1. rock-salt barium oxide, temperature: 300, carriers: electrons, doping: 19: r²SCAN AMSET electron mobility along the second-best axis at 300 K 27 cm²/(V s), polar optical phonon (POP) fraction of intrinsic electron scattering at 300 K 98 %, Fröhlich scattering rate for electrons in the pristine material at 300 K 124.9 per ps, electron drift mobility μ computed using AMSET at a carrier density of 10¹⁹ cm⁻³ and 300 K 65 cm²/(V s), electron conductivity σ_n at 300 K (10¹⁹ electrons/cm³, AMSET) 105 S/cm, maximum n-type power factor along the best axis at 300 K (AMSET) 17.8 μW/(cm K²)
2. MgZn4Te5 [P3m1]: r2SCAN+rVV10 r2SCAN phonon thermal conductivity in the a direction at 300 K from Boltzmann transport theory 12.42 W/m-K, lattice thermal conductivity along the b axis at 300 K (BTE, r2SCAN) 12.42 W/m-K, c-axis lattice thermal conductivity at 300 K from the Boltzmann transport equation with r2SCAN 7.53 W/m-K, mean free path above which phonons carry half of the heat at 300 K (Boltzmann transport, r²SCAN) 283.1 nm, average lattice thermal conductivity κ_L at 300 K without isotope scattering (Boltzmann transport equation, r2SCAN) 11.19 W/m-K, four-phonon scattering fraction for heat-carrying modes at 300 K from the Boltzmann transport equation with r2SCAN 22.3 %
3. CuGaSeS [I212121], temperature: 300, mass of: Cu, mass: 107.9: Boltzmann equation in r2SCAN, with Cu's mass set to 107.9 average lattice thermal conductivity at 300 K (BTE, r2SCAN) with the atomic mass of one element changed 4.62 W/m-K, lattice thermal conductivity along the most conductive direction at 300 K (BTE, r2SCAN, atomic mass of one element changed) 4.72 W/m-K, lattice thermal conductivity along the least conductive direction at 300 K (BTE, r2SCAN, one element's atomic mass modified) 4.51 W/m-K, lattice thermal conductivity anisotropy κ_max/κ_min at 300 K with one element's mass changed (BTE, r2SCAN) 1.05, direction-averaged κ_L at 300 K without isotope scattering (r2SCAN phonon BTE, modified atomic mass for one element) 4.65 W/m-K, average phonon linewidth-to-frequency ratio at 300 K from the r2SCAN Boltzmann transport equation with the mass of one element modified 2.38 %
4. CCaRu2Si [Cmcm]: linear response in r2SCAN λ_ep 0.83
5. C2NY6(10-1) surface [C2/m]: r²SCAN WF 3.51 eV
6. Bi5Sc6Te [P-62m]: r2SCAN with the coupling to phonons linear specific heat coefficient at the r2SCAN level 12.89 mJ/(mol K²)
7. Pb2O(SO4) [C2/m]: r2SCAN0 magnetic moment 0.00 μB per atom
8. MgP2Zn2 [P-3m1]: r2SCAN+rVV10 r2SCAN phonon thermal conductivity in the a direction at 300 K from Boltzmann transport theory 4.34 W/m-K, lattice thermal conductivity along the b axis at 300 K (BTE, r2SCAN) 4.34 W/m-K, c-axis lattice thermal conductivity at 300 K from the Boltzmann transport equation with r2SCAN 3.07 W/m-K, mean free path above which phonons carry half of the heat at 300 K (Boltzmann transport, r²SCAN) 22.4 nm, average lattice thermal conductivity κ_L at 300 K without isotope scattering (Boltzmann transport equation, r2SCAN) 3.98 W/m-K, four-phonon scattering fraction for heat-carrying modes at 300 K from the Boltzmann transport equation with r2SCAN 10.4 %
9. Au2In5Mg4 [P2/m]: r²SCAN ΔE_f -0.29 eV/atom
10. N2ScTi [R-3m], wavelength: 633, thickness: 10: r²SCAN a* 5, color coordinate b* 1, chroma C* 5, solar absorptance of a flat surface 46 %, T_vis (daylight, 10 nm thick film) 70 %, energy width of the hyperbolic regime 0.00 eV
11. Ni5Sn [C2/m]: r²SCAN (remark: the magnetic order is undecided) magnetic moment 0.29 μB per atom
12. Ti2C [Fd-3m], (100) surface: r2SCAN+rVV10 WF 3.90 eV
13. Ga2Mg2N4Sr [Cm]: r²SCAN d_h 1.3 pC/N, largest shear piezoelectric strain constant 10.8 pC/N, max. thickness-shear k² 4.1 %
14. tribarium silicate (Ba3SiO5) [I4/mcm], (112) slab: r²SCAN ionization energy 2.48 eV
15. C2NbTa2 [C2/c]: Ziman's formula (on r2SCAN's electron-phonon coupling, with PBEsol's spin-orbit correction) (1/ρ)(dρ/dT) of the phonon-limited resistivity at 300 K in r2SCAN with any SOC correction 0.408 % per K
16. Be2Te3Zn [Cc]: Boltzmann equation in r2SCAN wave-like tunneling fraction of the lattice thermal conductivity at 300 K from the Boltzmann transport equation with r2SCAN 0.59 %, κ_L,max/κ_L,min at 300 K (r2SCAN, BTE) 1.16, lowest directional κ_L at 300 K (r2SCAN, phonon BTE) 16.04 W/m-K, mean relative spectral width of the phonon modes at 300 K from Boltzmann transport theory at the r²SCAN level 0.53 %, average lattice thermal conductivity at 300 K (r2SCAN) 17.4 W/m-K